Simulation summary

At the DD-PBE0 on HSE06 geometries level, the Ca_Al–H_i center in w-aluminum nitride (charge +1, spin 1/2, about C1 symmetry, nucleus: Al with 4 N at 1.85 to 1.91 Å, 1.91 Å from the atom with the most spin) shows a quadrupole coupling eQVzz/h of ²⁷Al of 6.47 MHz and a net spin on the atom (in its Voronoi cell) of -0.004 electrons.
At the r²SCAN on HSE06 geometries level, La on Al's site next to Zn on Al's site in α-Al2O3 (R-3c) (charge 0, spin 1/2, about C1 symmetry, nucleus: Al with 6 O at 1.85 to 1.98 Å, 1.85 Å from the atom with the most spin) (remark: the sign means little, as η is near 1) shows a quadrupole coupling eQVzz/h of ²⁷Al of 2.54 MHz.